Computed values

compound, symmetry, functional, magnetic moment [μB per atom]
barium diiodide (BaI₂), Fm-3m, r2SCAN, 0.0